DFT results

| Crystal | Space group | System | Functional | Remark | Result |
|---|---|---|---|---|---|
| non-crystalline InGaZnO4 | - | Ga atom (bonded to 5 O; to 4 O without the defect; 2.59 Å from the defect) at an O vacancy holding one H (charge -1; as H on metal; the missing O was bonded to 1 In, 1 Ga and 1 Zn; nearest metals In at 1.5 Å, Ga at 1.6 Å, Ga at 2.6 Å, Ga at 3.5 Å and Ga at 3.6 Å) | HSE06 on r2SCAN geometries | such values missed their lab check; a learned potential made the glass; the structure isn't a minimum in HSE06; metals trap two of the electrons, and in HSE06 such forms are almost never as stable as charge +1 | ⁷¹Ga C_Q 31.2 MHz |
| hexagonal Ni3SrGe2 | P63/mmc, hexagonal | r2SCAN-relaxed structure | r2SCAN+SOC | - | G/A (ballistic) across (0001) 0.130 ×10¹⁵ S/m²; G/A (ballistic) across (10-10) 0.715 ×10¹⁵ S/m²; G/A (ballistic) across (11-20) 0.695 ×10¹⁵ S/m²; G/A (ballistic) across (10-11) 0.695 ×10¹⁵ S/m² |
| interstitial O in a stack of monoclinic ZrO2(010) between TiN(001) electrodes | - | 4.1 Å inside the electrode from interface 1, 9.2×10¹³ per cm² | r2SCAN | one site in one model; the defect moves or rebonds away from this site; only metastable here | O–Ti bond length, the shortest bond of the O atom 2.16 angstrom; q_B(O), the net Bader charge -1.44 e |
| otherwise clean Si(001)-2×1 in which one P atom sits in the nearest like top site that has no bond to the site | - | reaction SiH2* → SiH* + H* (decomposition of an adsorbed fragment; the group's H moves to a surface Si atom that is bonded to its site) bridging neighbouring atoms of two dimers in one row (Si and Si), 2.36 nm² surface cell | transition-state theory on r2SCAN+rVV10 | this method missed its lab check on barriers | common logarithm of the reaction rate constant over the barrier (s⁻¹) at T = 400 °C 6.0; common logarithm of the reaction rate constant over the barrier (s⁻¹) at T = 600 °C 7.7; common logarithm of the reaction rate constant over the barrier (s⁻¹) at T = 800 °C 8.8; common logarithm of the reaction rate constant over the barrier (s⁻¹) at T = 1000 °C 9.5 |
| the Si adatom on Si/Ta-terminated CuAl2-type Ta2Si(101) | - | ideal cut, lowest-energy termination | r2SCAN | not checked against measurements; this ideal face wouldn't be stable in equilibrium | effective formation energy, measured from the perfectly stoichiometric bulk crystal at 300 °C -1.48 eV |
| hydroxylated α-Al2O3(0001) slab bearing 15.3 bridging OH per square nanometer of surface | - | band of the bend of OH bonded to two Al (the 3rd highest in wavenumber of 3 such; one mode per cell) at the reacting site after the step O-H* + SiMe3(NMe2) → O-SiMe3* + HNMe2, cell area 1.4 nm² | PBEsol | not checked against measurements; the product may have lower forms; less sure, as it couples to atoms that were held; rough, from few k-points | in-plane IR intensity per cell (x + y) 62 km/mol |
| a-HfO2 (6.7 OH/nm²) | - | N atom (bonded to N and O) of intact adsorbed N2O, surface concentration Γ = 0.84 nm⁻² | HSE06 ΔSCF on r2SCAN+rVV10 geometries | not checked against measurements; one small patch, and a learned potential made the glass; less sure, as electrons probably drifted into a level that the hole pulls down; functionals disagree widely | core-level N 1s binding-energy shift (relative to N bonded to N and O in gaseous N2O) -1.92 eV |
| non-crystalline Ga2O3 | - | O atom (bonded to 3 Ga; 2.79 Å from the defect) at interstitial H (charge -1; as a hydroxyl; nearest metals Ga at 2.5 Å, Ga at 2.5 Å, Ga at 2.6 Å, Ga at 2.7 Å and Ga at 2.7 Å) | HSE06 on r2SCAN geometries | such values missed their lab check; a learned potential made the glass; metals trap two of the electrons, and in HSE06 such forms are almost never as stable as charge +1; includes a lasting rearrangement of the glass | ¹⁷O NMR quadrupolar coupling parameter C_Q 5.51 MHz |
| reaction CH2C(CH2)CHO* + O* → CH2C(CH2)CO* + OH* on the Ru(0001) surface | - | - | harmonic transition-state theory on optB88-vdW//rev-vdW-DF2 | the same calculation in rev-vdW-DF2 missed its lab check on barriers | log₁₀(k_1/s⁻¹), forward step, per site with θ = 1 for each adsorbed reactant, T = 200 °C -3.0; log₁₀(k_1/s⁻¹), forward step, per site with θ = 1 for each adsorbed reactant, T = 300 °C -0.1; log₁₀(k_1/s⁻¹), forward step, per site with θ = 1 for each adsorbed reactant, T = 400 °C 2.0; log10 k_b (s⁻¹ per site, unit coverages) at 300 °C 4.4 |
| gas-phase dissociative electron attachment e⁻ + Rh(NMe2)2 → Rh(NMe2)⁻ + NMe2 | - | - | B2GP-PLYP-D3(BJ)//ωB97X-D3(BJ) | not checked against measurements | thermochemical onset at 0 K 2.31 eV |
| otherwise clean Si(001)-2×1, with its top layer of Ge | - | reaction SiCl2* → SiCl* + Cl* (decomposition of an adsorbed fragment; the group's Cl moves to a surface Ge atom that is two bonds from its site) bridging the two atoms of one dimer (Ge and Ge), 2.36 nm² cell | rev-vdW-DF2//r2SCAN+rVV10 | not checked against measurements | reaction energy 0.28 eV |
| interstitial H at the coincidence interface of Al3Sc(111) with Si-terminated 3C-SiC(111) | - | one solute atom per 1.16 nm², with SiC strained 4.1% and 4.1% to fit a 4:13 surface-cell match at 13.9° rotation | PBEsol | the same calculation in r2SCAN missed its lab check; an idealized interface, with no sites tried inside the SiC; the conductor would break within itself first; includes a transfer of charge that parted faces wouldn't have | Rice-Wang embrittlement energy per solute atom, signed negative for embrittlers and positive for cohesion enhancers, solute ending up on the SiC fracture surface -1.37 eV |
| hydrogen-terminated Ge(001)-2×1 surface | - | neutral C atom on Ge's site, 1.28 nm² surface cell | rev-vdW-DF2//r2SCAN+rVV10 | r2SCAN+rVV10 missed its lab check | E_seg(9→1), top layer, negative = favourable -1.20 eV; segregation energy from layer 9 to layer 2, negative if favorable -0.37 eV; E_seg, 9th → 3rd layer, between dimer rows (negative if favorable) 0.41 eV; energy of the atom in the third layer under a dimer row relative to the ninth layer -0.49 eV; segregation energy from layer 9 to layer 4 (between dimer rows), negative if favorable 0.29 eV; segregation energy from the ninth to the fourth atomic layer (under a dimer row), negative if favourable -0.33 eV |
| unfunctionalized TiN(100) | - | ordered monolayer of the thiol C6H6S (R-SH → RS* + ½ H2, R = phenyl) | BEEF-vdW on rev-vdW-DF2 geometries | not checked against measurements; a small difference, which magnifies errors | ΔE per added molecule (3.20 → 3.74 molecules/nm², ΔE < 0 favorable) -1.0 eV; ΔE per added molecule (3.74 → 4.48 molecules/nm², ΔE < 0 favorable) 0.3 eV |
| zircon-type HfSiO4 | - | N-H pair (N_O–H_i), charge -1, spin 1/2, about C1 symmetry, nucleus: O with 1 Si at 1.61 Å and 2 Hf at 2.18 Å, 2.18 Å from the atom with the most spin | HSE06 | this charge is never the stable one | principal component of A(¹⁷O) with the smallest absolute value 5.06 MHz; intermediate-magnitude principal value of the ¹⁷O hyperfine tensor 8.96 MHz; ¹⁷O A-tensor eigenvalue of largest magnitude 9.37 MHz; core contribution to the ¹⁷O Fermi contact term 0.00 MHz |
| intermediate of the gas-phase ligand exchange Cu(P(CH3)3)(acac) + AlH3 → CuH(P(CH3)3) + AlH2(acac) | - | singlet, with both the old and the new bonds; acac: acetylacetonate | ωB97X-D3(BJ) | - | entropy relative to the separated reactants at 298 K and 1 bar -168.3 J/(mol K); additional inter-reactant Cu–Al bond distance 2.56 angstrom; bond order (Mayer) of the additional Cu···Al bonding interaction between the reactants 0.25; total Hirshfeld charge of the reactant 1 fragment 0.28 e |
| the aqueous cleavage of the Ge-Si bond of Ge(SiH3)(OH)2-SiH3 (a cluster model of SiGe) by water (helped by F⁻) | - | 3 further explicit waters, etchant at 1 mol/L, associative path | ωB97M-V/SMD//B3LYP-D4 | this method missed its lab check | ΔE_elec of the product complex vs. separated reactants -68.0 kJ mol⁻¹ |
| α-cristobalite SiO2(101) surface with 4.9 single silanol groups/nm² | - | reaction O-SiHMe2* + H → O-SiHMe(CH2)* + H2 (hydrogen abstraction by a radical; following O-H* + SiH2Me2 → O-SiHMe2* + H2; the grafted Si is bonded to one O of the surface), 1.63 nm² supercell | RPBE//r2SCAN+rVV10 | not checked against measurements | net energy change from isolated reactants to isolated products -0.11 eV; relative energy of the adsorbed product state before desorption (separated reactants = 0) -0.11 eV; ΔE for desorption of the volatile product 0.00 eV |
| β-Si3N4(0001) with mixed NH2 (6.0 per nm²) and NH (6.0 per nm²) termination | - | reaction N-H* + SiMe3(NEt2) → N-SiMe3* + HNEt2 (first ligand exchange), 1.50 nm² surface cell | RPBE//r2SCAN+rVV10 | not checked against measurements | E_ads of the unreacted molecule (negative = bound) 0.37 eV; E(separated products) − E(separated reactants) 0.00 eV |
| organosilicate glass (SiCOH) with CH3/Si = 2/3 (Si27C18O45H54 model) | - | reaction Si-O + H2S → Si-SH + H-O of one molecule with one Si-O bond, selected typical bond: 1.63 Å, target Si coordination: 3 O and 1 C, leaving O coordination: 2 Si, bond angle at that O: 148°, reported for the reaction's final state | r2SCAN+rVV10 | the glass is a bond-switching model | d(Si–O) between the attacked and leaving atoms 3.26 angstrom; Si(attacked)–S(molecule) distance 2.12 angstrom; separation of the migrating hydrogen from the molecule-derived sulfur 4.02 angstrom; distance between the leaving O and the transferred H 0.97 angstrom |
| gaseous PhNHMe | - | name: N-methylaniline | CCSD(T)//ωB97X-D3(BJ) | - | vertical ionization potential 7.67 eV; adiabatic ionization energy (AIE) 7.41 eV |
| 3C-SiC | F-43m | Ca on Si's site, charge +1, 3 unpaired electrons | r2SCAN | - | d_Ca–C (4 nearest C) 2.26 angstrom; force constant k of the Ca–C stretch (4 nearest C atoms) 7.0 eV/Å² |
| Si(100)-(2×1) with one Cl on each dimer atom and adsorbed CH2 | - | adsorbed as the whole molecule, 0.85 per square nanometre | ωB97M-V//r2SCAN+rVV10 | not checked against measurements; distant slab atoms move, so it may depend on the cell's size; at best metastable, as a reacted form is lower in r2SCAN+rVV10 | ΔE_ads (negative means binding) -1.92 eV |
| amorphous indium gallium zinc oxide with an atomic ratio of In:Ga:Zn = 5:1:6 | - | In atom (bonded to 5 O at 2.10 to 2.24 Å), defect-free, melt-quenched sample 1 | r2SCAN | such values missed their lab check, which had only other elements; a learned potential made the glass | C_Q(¹¹⁵In) 322 MHz; EFG asymmetry parameter η 0.47 |